compound  space group  case  method  remark  result
amorphous Ga-Zn oxide (Ga:Zn = 1:1)  -  O atom (neighbours Ga at 1.85 Å (which has 4 O), Ga at 2.00 Å (6 O), Zn at 2.04 Å (4 O), Zn at 2.18 Å (3 O); 2.87 Å from the defect) at an O vacancy (charge 0; the missing O was bonded to 1 Ga and 2 Zn; nearest metals Zn at 1.4 Å, Ga at 1.7 Å, Zn at 1.9 Å, Ga at 3.1 Å and Ga at 3.4 Å)  r²SCAN with a full core hole  such values missed their lab check; a learned potential made the glass  O K-edge absorption onset shift relative to the same atom without the defect -0.36 eV; O K-edge XAS centroid shift vs. the same atom in the defect-free structure 0.00 eV
single Zr atom adsorbed at the B step edge (triangular microfacet) of Ir(111)  -  -  r²SCAN+rVV10  the program warned about an electronic state  ΔE(terrace → step foot) -0.965 eV
SiH3CH3 adsorbed on the Si-terminated (011) surface of MnP-type RhSi (axes b < a < c) with 12.6 Si per nm² adsorbed beforehand  -  lateral cell area: 1.58 nm²  optB88-vdW//rev-vdW-DF2  the same calculation in rev-vdW-DF2 missed its lab check on clean surfaces; the search may have missed a lower arrangement of the layer; it binds differently on the clean surface  change in E_ads with respect to the pristine surface (positive = less strongly bound) 0.04 eV
BAs (F-43m) with S on 6.25% of the As sites (2.3×10²¹ cm⁻³)  -  periodic array of neutral dopants, at the undoped r2SCAN lattice, no spin-orbit coupling  r²SCAN  the same calculation in HSE06 missed its lab check  calculated change in the gap between the host-like VBM and CBM on doping 0.003 eV
CdTe (F-43m) with Cl on 6.25% of the Te sites (9.0×10²⁰ cm⁻³)  -  periodic array of neutral dopants, at the undoped r2SCAN+rVV10 lattice, no spin-orbit coupling  TASK on r²SCAN geometries  the same calculation in HSE06 missed its lab check  calculated energy gap change of the dopant-free host with an equal number of excess electrons in a homogeneous neutralizing background -0.057 eV
x = 1.75 composition of a-SiOₓ modeled by Si40O70  -  reaction Si-O + H2 → Si-H + H-O of one molecule with one Si-O bond, for a representative 1.63 Å Si–O bond, attacked Si coordinated by 3 O and 1 Si, leaving O by 2 Si, Si–O–Si angle 144°  rev-vdW-DF2 on r²SCAN+rVV10 geometries  not checked against measurements; the glass is a bond-switching model  energy of the unreacted molecule adjacent to the bond vs. the isolated molecule and guest-free glass -0.15 eV
HF/H3PO4 attack on the Si–O bond of Si(NH2)3–OSiH3 (SiON cluster model) in water  -  associative reaction path, 1 M etchant as a preformed complex, 3 added explicit waters  ωB97M-V/SMD//B3LYP-D4  this method missed its lab check; the change with temperature is unreliable; probably overstates the barrier, as another protonated group would leave first; a deeper minimum may come first, from which it would be higher  Gibbs free energy of activation ΔG‡ at 80 °C for the greatest climb from the reactants or any previously reached minimum 97.9 kJ/mol; log10(k_Eyring/s⁻¹) per bond at 80 °C with 1 mol/L pre-associated etchant -1.6; Gibbs free energy of activation ΔG‡ at 160 °C for the greatest climb from the reactants or any previously reached minimum 98.7 kJ/mol; log10(k_Eyring/s⁻¹) per bond at 160 °C with 1 mol/L pre-associated etchant 1.1
bare (0001)-oriented Ru  -  band of the bend of CH bonded to two C and Ru (mixed with the rock of CH3 bonded to C; the 3rd highest in wavenumber of 4 such; 2 modes per cell) at the reacting site after the step Cu(acac)2 → Cu(acac)* + acac*, A_cell = 1.0 nm²  r²SCAN+rVV10  the product may have lower forms  relative weight of the specified vibration in the band 54 %
Nb2N  P-31m  Cl trapped at a vacancy of Nb, Cl next to 5 Nb and 4 N  r²SCAN  rough, from a coarse k-mesh  relaxation volume 3.7 Å^3
rearranged form of bare monoclinic HfO2(001), then modified (O replaced by 2 Br: 2.8 per nm²)  -  recoil ejection of HfBr2 from the surface, kick along the outward normal to the group HfBr2 as a whole with ligands that it shared with its neighbours, which has 3 Hf-O and 2 Br-Hf bonds to the surface and whose Hf lies 2.47 Å below the highest atom, 1.06 nm² cell at 0 K  r²SCAN molecular dynamics  not checked against measurements; may be off, as the trajectory didn't conserve energy well  estimated outward kinetic energy Ek retained by HfBr2O after ejection by a recoil of 11.77 eV 0.31 eV
TaAl3  I4/mmm  D022 structure, under a constant hydrostatic tension of 2 GPa, in tension along [001], other stresses relaxed, stress and strain counted from the hydrostatic state  r²SCAN  not checked against measurements; in r2SCAN an instability sets in before the peak  ideal tensile strength σ_ideal at the first Cauchy stress maximum 31.0 GPa; engineering tensile strain at peak stress 25 %
adsorbate-free Mo (110) facet  -  C atom (in CH3Si; bonded to 3 H and Si) of reacted SiMeCl3 (split into CH3Si (on Mo) and 3 × Cl (on Mo)), adsorbed at a surface density of 0.89 × 10¹⁴ per cm²  r²SCAN ΔSCF on r²SCAN+rVV10 geometries  its lab check passed, but had no case like this; other products may be lower  binding energy of the C 1s photoemission line (zero at the Fermi level, calibrated using one measured line) 284.05 eV
Cl adatom (on Se face) on free-standing Janus 2H-WSSe monolayer  -  -  rev-vdW-DF2  its spin or shape changed in this method; not checked against measurements  formation enthalpy of the neutral defect with respect to Cl2(g) 0.26 eV
the second transition state in the aqueous cleavage of the Ti-N bond of TiF3-NHTi(OH)3 (a cluster model of the oxidised surface of a nitride of Ti) by HCl  -  3 further explicit waters, etchant at 1 mol/L, its parts already together, a path on which the metal first binds the new group; at this point: Ti-N breaks  B3LYP-D4/C-PCM  -  Ti(central)–N(leaving) bond length 3.129 Å; magnitude of the imaginary frequency ν‡ 77 cm⁻¹
sapphire (aluminum oxide)  -  Ge_Al–Ge_Al center, charge +1, spin 1/2, about C3 symmetry, nucleus: O with 2 Al at 1.85 to 1.88 Å and 1 Ge at 1.93 Å, 2.25 Å from the atom with the most spin, mean of 3 alike  r²SCAN on HSE06 geometries  this charge is never the stable one  Voronoi spin population of the atom 0.071 electrons
3C-silicon carbide  -  Co_Si, 3C polytype, charge -1, spin 2, about D2d symmetry, nucleus: Si with 4 C at 1.88 to 1.89 Å, 6.16 Å from the atom with the most spin, mean of 4 alike  r²SCAN on HSE06 geometries  -  Voronoi spin population of the atom 0.003 electrons